DFT results

Zr4AlC2P (P-6m2) / HSE / near-Fermi-level density of states (DOS, window half-width ≈ 0.2 eV): 0.332 states/eV per atom
MgLa2SiO6 (R-3) / GGA-PBEsol (remark: without LO-TO splitting) / highest optical phonon frequency at Γ: 756 cm⁻¹
Sr2Ag (I4/mcm) / vdW-DF3-opt1 (remark: without LO-TO splitting) / highest optical phonon frequency at Γ: 118 cm⁻¹
BaCaAuGa (R3m) / r²SCAN / ΔH_f: -0.58 eV atom⁻¹
MgSiO3 post-perovskite (Cmcm) / HSE06+D3(BJ) (remark: doubtful: it includes the strain energy of another functional's geometry) / ΔH_f: -2.87 eV atom⁻¹ [measured: MgSiO3 (enstatite, Pbca): formation enthalpy -1545.6 kJ/mol (298 K, assessed for consistency with phase equilibria)]
Hf2SSeTe2 (Imm2) / AM05 / near-Fermi-level density of states (DOS, window half-width ≈ 0.2 eV): 0.198 states/eV per atom
NiAs-type ScTe (P63/mmc), +1.5% uniaxial strain along [11-20] / HSE (remark: doubtful) / Fermi-surface average of v_F: 4.599 10⁵ m/s
NbVN (P4/nmm) / GGA-PBEsol / ΔH_f: -0.99 eV atom⁻¹
RbAgSnCl6 (P312), with the lattice vectors of CsAgSnCl6 / HSE / calculated minimum vertical band gap: 3.452 eV
In2ZnSiTe4 (I-42m) / SevenNet-0 (machine-learned potential) / volume per atom: 31.2 A^3/atom
SrPdF6 (Fm-3m), with the lattice vectors of CaPdF6 / evGW0@PBEsol / calculated E_g: 7.14 eV
Ga3AlSb2As2 (Fmm2) / LDA / volume per atom: 25.0 A^3/atom